First-principles data

Ta2AlC (P63/mmc), Os on Al's site; optB86b-vdW on r²SCAN geometries (remark: not checked against measurements); solution energy (against bulk Os and bulk Al): 1.17 eV
GaN(10-10), with one F on each top Ga and one H on each top N, etch step *GaF + HCl(g) → *GaF-Cl + H (on 1 N) (HCl splitting its H-Cl bond), 0.99 nm² cell; RPBE//r²SCAN+rVV10 (remark: not checked against measurements); activation barrier (from the adsorbed state): 2.88 eV; transition-state energy (relative to the separated reactants): 2.86 eV; reverse barrier: 1.72 eV
SiH2(NHtBu)2 adsorbed on bare wurtzite ZnO(10-10), coverage 0.54 per nm², reacted: split into SiC8H21N2 (on O and Zn) and H (on Zn), 1 Si-H bond opened; RPBE-D3//r²SCAN+rVV10 (remark: not checked against measurements; other products may be lower); reactive adsorption energy from the gas (negative if exothermic): -3.16 eV
Cl_O defect in a-In-Ga-Zn-O with a cation ratio of In:Ga:Zn = 1:3:2, mean over sites; HISS + transition-state theory with r²SCAN prefactors (remark: a learned potential made the glass; not checked against measurements; a lower hop is often missed; one hop doesn't show how mobile it is); log10 of the lowest-barrier hop's rate per second (charge +1, Cl moves to another place, at 100 °C): -7.5; log10 of the lowest-barrier hop's rate per second (charge +1, Cl moves to another place, at 250 °C): -1.5; log10 of the lowest-barrier hop's rate per second (charge +1, Cl moves to another place, at 400 °C): 1.7
solution-phase reaction HOCl + SiH(OH)<sub>3</sub> → HCl + Si(OH)<sub>4</sub> (solvent: water), undissociated molecules at 1 mol/L in pure water, no explicit solvent; DLPNO-CCSD(T)/CBS//B3LYP-D4 plus ωB97M-V/SMD solvation (remark: checked against only a few measurements); Gibbs energy of reaction at 25 °C: -367.4 kJ/mol
interstitial H near the interface of orthorhombic HfO2(100) on amorphous Al2O3, 1.5 Å into the orthorhombic HfO2 from interface 1, bonded to 1 Hf + 1 O at charge +1, bonded to 2 Hf at charge -1; TASK (remark: one site in one model; the same calculation in HSE06 missed its lab check); transition level above valence band of orthorhombic HfO2 (+1/-1): 3.42 eV
amorphous Ga-Zn-O with Ga:Zn = 5:1, O atom (bonded to 3 Ga at 1.87 to 1.92 Å), defect-free, quenched sample 6; HSE06 on r²SCAN geometries (remark: such values missed their lab check; a learned potential made the glass); quadrupole coupling C_Q of ¹⁷O: 6.34 MHz
C<sub>2</sub>H<sub>4</sub> overlayer on Ir(100), 1.19 nm² cell; rev-vdW-DF2 (remark: a forced packing, past saturation); work function (7.6 per nm²): 4.17 eV; mean Bader charge per adsorbate (7.6 per nm²): -0.20 e
aqueous cleavage of the Ti-N bond of Ti(OH)3-NHTi(OH)3 (a cluster model of the oxidised surface of a nitride of Ti) by HF2⁻ with NH4⁺, 3 further explicit waters, etchant at 1 mol/L, its parts already together, a path on which the metal first binds the new group; ωB97M-V/SMD//B3LYP-D4 (remark: this method missed its lab check; the change with temperature is unreliable; rough, as its top isn't a saddle; the metal has fewer neighbors than in many solids, so may react far more easily than its film; the metal may hold too few waters; ωB97M-V's barriers on metals are below measured ones; forms with a further bridge, which can be much lower, were left out); Gibbs energy barrier at 80 °C (largest rise from the reactants or any minimum reached first): 24.0 kJ/mol; log10 of the Eyring rate per bond in s⁻¹ (80 °C, 1 mol/L of preassociated etchant): 9.3
AlF<sub>3</sub>/α-AlF<sub>3</sub>(01-12) with one AlF<sub>3</sub> unit added, ligand transfer F* + Hhfac → hfac* + HF, which hands hfac to the added Al atom (originally bonded to 5 F), 1.92 nm² cell; r²SCAN+rVV10 (remark: not checked against measurements); adsorption energy before reaction (negative if bound): -1.88 eV; reaction energy (from the separated reactants to the adsorbed products, before desorption): 0.17 eV; reaction energy (from the separated reactants to the separated products, in the surface's lowest form found): -0.66 eV
wurtzite AlN, Ca atom occupying an Al lattice site complexed with a Ti atom occupying an Al lattice site (CaAl–TiAl), charge +1, spin 1/2, about C1 symmetry, nucleus: N with 3 Al at 1.90 to 1.94 Å and 1 Ca at 2.21 Å, with the most spin; HSE06; principal ¹⁴N hyperfine value (smallest in size): -11.7 MHz; principal ¹⁴N hyperfine value (middle in size): -11.8 MHz; principal ¹⁴N hyperfine value (largest in size): 95.5 MHz; core-polarization part of the isotropic ¹⁴N hyperfine coupling: -35.5 MHz
O/Ru(0001) at θ = 1/4 ML, hcp hollow sites, (2×2), band of the antisymmetric C-H stretch of CH3 bonded to Pt (4 modes per cell) at the reacting site after the step Pt(MeCp)Me3 → Pt(MeCp)Me2* + Me*, 1.0 nm² cell; PBEsol (remark: not checked against measurements; the product may have lower forms); infrared intensity (per cell, field normal to the surface): 10 km/mol
(001)-oriented polar orthorhombic Hf<sub>0.5</sub>Zr<sub>0.5</sub>O<sub>2</sub> (space group Pca2_1) between short-circuited titanium-terminated TiN(111) electrodes, 8 cation planes thick, ordered alloy, rock-salt TiN strained to fit the film, abrupt single-domain model, polarization counted from cubic fluorite, with 1/2 O removed and 1/2 N added for each outermost cation at its top interface, polarized away from the top interface; RPBE on r²SCAN+rVV10 geometries (remark: not checked against measurements; the film became distorted at an interface; the reference film became distorted at an interface); shift of the top interface's electron barrier from the stoichiometric interface's: 0.18 eV
Pd (Fm-3m), I trapped at a vacancy, I next to 12 Pd; RPBE on rescaled r²SCAN geometries (remark: not checked against measurements; run without spin, though r2SCAN would give the crystal moments; the small cell strains the interstitial, raising its energy); binding energy of interstitial I to the vacancy (positive if they attract, without zero-point energy): 4.33 eV; binding energy of interstitial I to the vacancy (positive if they attract, with zero-point energy from r2SCAN): 4.35 eV
silicon nitride Si-N scission by OH⁻ with N(CH<sub>3</sub>)<sub>4</sub>⁺ (aqueous, cluster model Si(NH<sub>2</sub>)F<sub>2</sub>-NHSiH<sub>3</sub>), 3 further explicit waters, etchant at 1 mol/L, its parts already together, associative path; ωB97M-V/C-PCM//B3LYP-D4 (remark: this method missed its lab check; the change with temperature is unreliable; ωB97M-V's Si-N barriers are far below those from measured etch rates); log10 of the Eyring rate per bond in s⁻¹ (80 °C, 1 mol/L of preassociated etchant): 2.3
interstitial H in amorphous In-Sn-Zn oxide (In:Sn:Zn = 1:1:1), 150-atom sample no. 4, Fermi level at the conduction band minimum, against ½H2; HISS (remark: a learned potential made the glass; not checked against measurements); formation energy at the most stable site (charge +1): -1.16 eV; formation energy at the most stable site (charge -1, counting only the hydride at -1): 0.73 eV; formation energy at the most stable site (charge -1, as a hydroxyl beside two trapped electrons): -0.31 eV
ordered Hf<sub>0.5</sub>Zr<sub>0.5</sub>O<sub>2</sub> (Pc, no. 7), Sc atom occupying a Hf lattice site complexed with the O vacancy (ScHf–VO), on the O site with 2 Hf + 2 Zr neighbours at a mean 2.19 Å, net spin 0 μB at charge -1 and 1 μB at charge -2; HISS (remark: the pair isn't bound at some charges; this method missed its lab check); transition level above valence band (-1/-2): 6.07 eV; transition level below conduction band (-1/-2): 0.42 eV
Pca2_1 Hf<sub>0.5</sub>Zr<sub>0.5</sub>O<sub>2</sub> (001) slab in vacuum (6 cation layers), polar axis c, Hf and Zr in alternate planes, 1×2 cell, with 2 × (OH⁻ added on the positive face and H⁺ added on the negative face), doped with 1 Ba for Hf and 1 O vacancy per 53 Å² cell, dopants in the middle layers; LDA on r²SCAN+rVV10 geometries (remark: not checked against measurements; includes a rearrangement of a face; sensitive to the arrangement of H; its sign can depend on which middle layer the dopants took); change on doping in the vacuum-level step (polarization's positive face minus polarization's negative face): -0.42 eV
vapor-phase conversion of HfHI<sub>3</sub> and AlH<sub>3</sub> into HfH<sub>2</sub>I<sub>2</sub> and AlH<sub>2</sub>I by exchange of ligands; CCSD(T)//ωB97X-D3(BJ) (remark: not checked against measurements); reaction enthalpy at 298 K: 53.7 kJ/mol
surface reaction CHCHCHCHC* → CHCHC* + C<sub>2</sub>H<sub>2</sub>* on C54 TiSi<sub>2</sub>(131) (Si/Ti termination, a < b < c setting); harmonic transition-state theory on r²SCAN+rVV10//rev-vdW-DF2 (remark: the same calculation in rev-vdW-DF2 missed its lab check on barriers; the barrier may be too low, as DFT didn't follow the whole path); log10 of the forward rate constant in s⁻¹ (200 °C): 1.6; log10 of the forward rate constant in s⁻¹ (300 °C): 3.6; log10 of the forward rate constant in s⁻¹ (400 °C): 5.0; log10 of the backward rate constant in s⁻¹ (300 °C, per site at unit coverages): 1.6
glassy In<sub>2</sub>O<sub>3</sub>, O atom (bonded to 4 In; 3.27 Å from the defect) at interstitial H (charge -1; as a hydroxyl; nearest metals In at 2.6 Å, In at 2.7 Å, In at 2.7 Å, In at 2.9 Å and In at 3.5 Å); HSE06 on r²SCAN geometries (remark: such values missed their lab check; a learned potential made the glass; it may ionize in a larger cell; metals trap two of the electrons, and in HSE06 such forms are almost never as stable as charge +1; includes a lasting rearrangement of the glass); quadrupole coupling C_Q of ¹⁷O: -1.84 MHz
cubic diamond (C), substitutional Mg atom complexed with a substitutional Si atom (MgC–SiC), charge -1, spin 1/2, about Cs symmetry, nucleus: C with 2 C at 1.44 to 1.45 Å, 1 Mg at 1.80 Å and 1 Si at 1.94 Å, with the most spin; r²SCAN on HSE06 geometries (remark: in a test radical the isotropic part was over 25% off the all-electron value); isotropic ¹³C hyperfine coupling a: 134 MHz; axial ¹³C hyperfine coupling b (A∥ = a + 2b): 54.8 MHz
AlY (Cmcm, no. 63), Al randomly substituted for Y, 6.2 per 100 lattice sites, or 12% of the Y sites; PBEsol (remark: even the perfect host changes shape in PBEsol, so it may not keep this structure; the lattice partly rebuilt itself on relaxing; a cell changed shape, which a film might not allow); density of states at the Fermi level: 0.86 states/(eV atom)
gas-phase dissociation CrO2Et2⁺ (rearranged) → Cr(O)Et2 + O⁺; ωB97M-V//ωB97X-D3(BJ) (remark: not checked against measurements; unsure, as CCSD(T) disagrees; the double hybrid and the other functionals disagree); dissociation energy at 0 K: 11.00 eV